According to r²SCAN+rVV10//rev-vdW-DF2, the fragmentation of adsorbed Si2H6 into adsorbed SiH3SiH2 and one hydrogen adatom on the Si-terminated (111) face of C54 TiSi2 precovered with chlorine at an areal density of 10.3 atoms/nm² (lateral cell area: 1.36 nm²) (remark: not checked against measurements; the surface itself rearranges; the layer rearranges into a lower form than its reference; an adsorbed state may be short-lived; it may split as it lands; the layer rearranges into a higher form than its reference, and a lower one may exist; the layer has a lower arrangement that the search missed; may include a further rebuilding of the surface) has an energy of reaction with all species adsorbed separately of -0.40 eV. According to r²SCAN, an O atom (bonded to 3 In and 1 Zn; 3.53 Å from the defect) at interstitial H (charge +1; as a hydroxyl; nearest metals In at 2.5 Å, Zn at 2.5 Å, Zn at 2.7 Å, Zn at 2.7 Å and In at 2.7 Å) in melt-quenched amorphous InGaZnO4 (quench rate 270 K/ps) (remark: not checked against measurements; a learned potential made the glass; without the cell's charged background, about 0.2 eV higher per unit of positive charge; with the core hole its sign may differ) has a ΔEB(O 1s, initial state) with respect to the pristine-film O average of 0.62 eV and an initial-state O 1s core-level binding energy shift relative to the same atom in the defect-free structure of 0.19 eV. At the r²SCAN+rVV10 level, polar orthorhombic (Pca21) ZrO2 with La on 6.25% of the cation sites and compensating vacancies on 1.56% of the O sites, with the dopants filling adjacent cation planes in turn, normal to the polar phase's c axis (stress-free, Zr30La2O63 cell) shows an effective coordination number of La of 6.4, a mean La bond length of 2.389 Å, an effective coordination number of Zr of 6.6, a mean Zr bond length of 2.145 Å, an effective coordination number of O of 3.3 and a mean O bond length of 2.150 Å. According to r²SCAN+rVV10, an isolated slab with 6 metal-atom layers built from bulk P42/nmc Hf0.5Zr0.5O2 in the (001) orientation (indexed using lattice parameters 3.6, 3.6 and 5.2 Å, alternating planes of hafnium and zirconium, uptake of 1 HCl per 26 Å² cell on each face) (remark: not checked against measurements; the film left that phase as it relaxed, and what it became depends on the search) has a vertical distance from cation layer 1 to cation layer 2, counted from the surface and averaged over the upper and lower faces of 2.624 Å, a vertical distance from cation layer 2 to cation layer 3, counted from the surface and averaged over the upper and lower faces of 2.655 Å and a vertical distance from cation layer 3 to cation layer 4, counted from the surface and averaged over the upper and lower faces of 2.640 Å. According to HSE06 on r²SCAN geometries, a Zn atom (neighbours O at 1.93, 1.97 and 1.99 Å; H at 1.80 Å; nearest metal Zn at 2.98 Å; 1.8 Å from the defect) at an O vacancy holding two H (charge +1; as two H on metals; the missing O was bonded to 2 Ga and 1 Zn; nearest metals Ga at 2.0 Å, Zn at 2.0 Å, Ga at 2.4 Å, Zn at 3.1 Å and Ga at 3.2 Å) in a-Ga-Zn-O (cation ratio Ga:Zn = 1:1) (remark: a learned potential made the glass; the structure isn't a minimum in HSE06; this form is never the stable one in HSE06) has a l = 0 component of the spin population in the atom's PAW augmentation sphere of 0.029 electrons, an α minus β p-electron population in the atom's PAW sphere of 0.035 electrons and a spin-up minus spin-down d occupation in the atom's PAW sphere of 0.017 electrons. At the r²SCAN level, an O atom (bonded to 1 In, 2 Ga and 1 Zn; 3.05 Å from the defect) at interstitial H (charge -1; as H on metal; nearest metals In at 1.9 Å, In at 2.0 Å, Zn at 2.8 Å, In at 2.9 Å and Ga at 3.2 Å) in a-In–Ga–Zn–O with cation ratio In:Ga:Zn = 1:4:1 (remark: not checked against measurements; a learned potential made the glass; usually not the lowest form at this charge; without the cell's charged background, about 0.2 eV higher per unit of positive charge; with the core hole its sign may differ) shows a ΔEB(O 1s, initial state) with respect to the pristine-film O average of -0.20 eV and an initial-state O 1s core-level binding energy shift relative to the same atom in the defect-free structure of 0.06 eV. According to HSE06 on r²SCAN+rVV10 geometries, tungsten-doped monoclinic Hf0.5Zr0.5O2, S.G. P21/c, cation-site fractions 12.5% W and 6.25% compensating vacancies (fully relaxed Zr14Hf12W4O64 supercell, one special quasi-random structure) (remark: not checked against measurements) has a calculated band gap (counting any defect levels) of 4.16 eV. At the HISS level, extra O atom at an interstitial site near the amorphous Al2O3/amorphous InGa3Zn2O8 interface (on the a-Al2O3 side, 2.9 Å from interface 2, bonds: 2 O at charge +2, 3 Al at charge -2) (remark: one site in one model; the glass itself may hold the carrier; the same calculation in HSE06 missed its lab check) shows a Fermi level above the amorphous InGa3Zn2O8 VBM at which charge states +2 and +1 have equal formation energy of 0.63 eV and a Fermi level above the amorphous InGa3Zn2O8 VBM at which charge states 0 and -2 have equal formation energy of 2.83 eV.